Calculated properties

| formula | space group | case | functional | remark | result |
|---|---|---|---|---|---|
| O<sub>11</sub>SrTa<sub>4</sub> | P6<sub>3</sub>22, no. 182 | - | r2SCAN0 | - | calculated max. energy gap near E<sub>F</sub> 6.177 eV; calculated highest occupied to lowest unoccupied eigenvalue gap 6.177 eV |
| O<sub>4</sub>SnZr(001) surface | C2/c, no. 15 | 3.8 Å thick film | r2SCAN meta-GGA | - | electron affinity (EA) 3.71 eV |
| HfS<sub>2</sub>Se<sub>2</sub>Sn | P3m1, no. 156 | substitutional Pb on the Sn site (PbSn) (next to 6 Se), sublattice concentration 1/8 | DD-RSH-CAM | - | calculated highest occupied to lowest unoccupied eigenvalue gap 0.696 eV |
| NpPt(010) surface | Cmcm, no. 63 | 5.1 Å thick film | DFT-LDA | - | surface formation energy 1.39 J/m^2 |
| Pt2Se3Te | P1 | - | r2SCAN+D3(BJ) | - | length of lattice vector a 3.817 angstrom; lattice constant b 8.395 angstrom; unit-cell parameter c 8.430 angstrom |
| YPdAs | P31m | neutral Y vacancy, 27-atom cell, from the pure elements | HSE06 hybrid DFT | doubtful: it includes the strain energy of another functional's geometry | ΔE<sub>f</sub> 4.42 eV |
| Cl<sub>5</sub>NiRb<sub>2</sub>(100) surface | I4mm, no. 107 | 7.0 Å thick film | HSE06 hybrid DFT | - | magnetization M 0.12 Bohr magnetons per atom |
| LiCaSb | Pnma | (001) surface, 12.3 Å film | DFT-LDA | - | ionization potential 2.93 eV |